First-principles data

Crystal & Symmetry & System & Method & Remark & Result \\
\hline
Zn2SnO4 (P4122) with H on 1.56% of the O sites (7.7×10²⁰ cm⁻³) & - & periodic array of neutral dopants, site beside 3 Zn and 1 Sn, at the undoped r2SCAN lattice, site symmetry 1, no spin-orbit coupling & DFT (r2SCAN) & the same calculation in HSE06 missed its lab check & theoretical change in the band gap on doping (between the host-like band edges) 0.130 eV \\
gas-phase ligand exchange Rh(acac)(cod) + Al(CH3)2Cl → Rh(cod)Cl + Al(acac)(CH3)2 & - & acac: acetylacetonate, cod: 1,5-cyclooctadiene & transition-state theory with Eckart tunneling on PBE0-D3(BJ)//ωB97X-D3(BJ) & not checked against measurements; overstated, as the saddle lies below the reactants & log10 of the rate constant in cm³ molecule⁻¹ s⁻¹ (100 °C, high-pressure limit) -12.1; log10 of the rate constant in cm³ molecule⁻¹ s⁻¹ (200 °C, high-pressure limit) -13.0; log10 of the rate constant in cm³ molecule⁻¹ s⁻¹ (300 °C, high-pressure limit) -13.6; log10 of the rate constant in cm³ molecule⁻¹ s⁻¹ (400 °C, high-pressure limit) -13.9 \\
fluorinated (111) face of bixbyite-structured Y2O3 carrying 3.1 bridging fluorine atoms per square nanometer & - & C atom (in C5HF6O2; bonded to H and 2 C) of reacted hexafluoroacetylacetone (enol) (split into C5HF6O2 (on Y) and H (on O)), adsorbed at an areal density of 0.52/nm² & HSE06 ΔSCF on r²SCAN+rVV10 geometries & not checked against measurements; other products may be lower; less sure, as electrons probably drifted into a level that the hole pulls down & core-level C 1s binding-energy shift (relative to C bonded to H and 2 C in gaseous Hhfac) -1.84 eV \\
ferroelectric orthorhombic HfO2 & - & Al_Hf-Si_Hf, charge 0, spin 1/2, about C1 symmetry, nucleus: Si with 4 O at 1.64 to 1.67 Å, part of the defect, 2.82 Å from the atom with the most spin & r²SCAN on HSE06 geometries & a lower, rearranged state exists; the electron may be partly the host's own & net spin on the atom (in its Voronoi cell) -0.004 electrons \\
romarchite (SnO) & - & Si_i center & r²SCAN+rVV10 with HSE06 band edges & a lower state may be missing; this method missed its lab check & highest stable charge 2 e \\
Ir(111), with a quarter layer of O in fcc hollows (2×2) & - & band of the symmetric C-H stretch of CH2 bonded to C and Ir (one mode per cell) at the reacting site after the step Ru(EtCp)2 → C14H17Ru* + H* (Ru(EtCp)2 dissociates at a C-H bond of an ethyl's CH3), 1.0 nm² cell & rev-vdW-DF2 & not checked against measurements; the product may have lower forms & infrared intensity (per cell, field normal to the surface) 0.1 km/mol \\
4H-SiC & P63mc & P_C-Ti_Si, 4H polytype, charge 0, spin 1/2, on the quasi-cubic site of C and the quasi-cubic site of Si, about Cs symmetry, nucleus: Si with 4 C at 1.83 to 1.90 Å, 3.23 Å from the atom with the most spin, mean of 2 alike & r²SCAN on HSE06 geometries & not fully relaxed & net spin on the atom (in its Voronoi cell) 0.007 electrons \\
gaseous SnHEt3 & - & name: triethylhydridotin & binary-encounter-Bethe (BEB) theory on G0W0 levels//ωB97X-D3(BJ) & not checked against measurements & total electron-impact ionization cross section at 10 eV 0.157 Å²; total electron-impact ionization cross section at 12 eV 1.06 Å²; total electron-impact ionization cross section at 15 eV 3.60 Å²; total electron-impact ionization cross section at 20 eV 9.21 Å²; total electron-impact ionization cross section at 30 eV 16.9 Å²; total electron-impact ionization cross section at 50 eV 22.6 Å² \\
clean Ru(0001) & - & band of the in-plane vibration of H bonded to three Ru (2 modes per cell) at the reacting site after the step Me* → CH2* + H* (earlier: Me is adsorbed alone), simulation cell of 1.0 nm² & rev-vdW-DF2 & not checked against measurements; the product may have lower forms & infrared intensity (per cell, field normal to the surface) 0.1 km/mol \\
sapphire (Al2O3) & - & C_O-Cu_i, charge 0, spin 1/2, about C1 symmetry, nucleus: Cu with 1 C at 1.91 Å, 5 O at 2.04 to 2.10 Å and 2 Al at 2.21 to 2.23 Å, part of the defect and with the most spin & PBEsol on HSE06 geometries & transition-metal guests' couplings missed their lab check; the orbital term is left out, and may be large & axial ⁶³Cu hyperfine coupling b (A∥ = a + 2b) 153 MHz \\
Al(CH2CHCH2)I* dissociation to AlI* + CH2CHCH2* on Ni2Al3(10-11)-Al & - & - & rev-vdW-DF2 & this method missed its lab check & activation barrier from the adsorbed reactant 0.77 eV \\
a-HfO2-coated WSe2 monolayer & - & O atom (bonded to 3 Hf at 1.98 to 2.15 Å; 5.1 Å from the defect's centre; 3.3 Å into the amorphous HfO2 from the interface) at a Se vacancy with added 2 F (charge 0; 1.3 Å into the monolayer WSe2 from the interface) in a stack & r²SCAN ΔSCF on HSE06+D3(BJ) geometries & atoms' shifts narrowly missed their lab check; one small model of the interface & core-level O 1s binding-energy shift (relative to the mean line inside the amorphous HfO2 without the defect) -0.01 eV \\
HfZrO4 & Pc & C on O's site next to Ti on Hf's site, polar orthorhombic phase, Hf and Zr in alternate (001) planes, charge +1, spin 1/2, on the O site with 2 Hf and 1 Zr at a mean 2.11 Å, about C1 symmetry, nucleus: Zr with 6 O at 2.03 to 2.28 Å and 1 C at 2.59 Å, 2.59 Å from the atom with the most spin & PBEsol on HSE06 geometries & not checked against measurements; this charge is never the stable one & quadrupole coupling eQVzz/h of ⁹¹Zr -50.5 MHz \\
vapour-phase ligand metathesis Pt(CH3)2(1,5-C8H12) + BCl3 → Pt(CH3)Cl(1,5-C8H12) + BCl2CH3 & - & cod: 1,5-cyclooctadiene & transition-state theory with Eckart tunneling on ωB97M-V//ωB97X-D3(BJ) & not checked against measurements; a far lower saddle may exist & log10 of the reaction probability per collision (100 °C, high-pressure limit) -8.7; log10 of the reaction probability per collision (200 °C, high-pressure limit) -8.2; log10 of the reaction probability per collision (300 °C, high-pressure limit) -7.9; log10 of the reaction probability per collision (400 °C, high-pressure limit) -7.7 \\
ZrO2:(Y,H) in the polar Pca2₁ phase, 3.12% cation-site Y and 1.56% anion-site H & - & 0 GPa, Zr31YO63H quasirandom supercell, single configuration & hybrid DFT (HSE06) & not checked against measurements & theoretical band gap (counting any defect levels) 5.5 eV \\
amorphous In-Zn oxide (In:Zn = 1:2) & - & O atom (neighbours Zn at 2.03 Å (which has 4 O), In at 2.09 Å (4 O), In at 2.11 Å (5 O); 2.53 Å from the defect) at an O vacancy holding one H (charge +1; as H on metal; the missing O was bonded to 2 In and 1 Zn; nearest metals Zn at 1.8 Å, In at 2.0 Å, In at 2.3 Å, In at 3.2 Å and Zn at 3.5 Å) & DFT (r2SCAN) & such values missed their lab check; a learned potential made the glass; the sign means little, as η is near 1 & quadrupole coupling C_Q of ¹⁷O -5.44 MHz; field-gradient asymmetry η 0.93 \\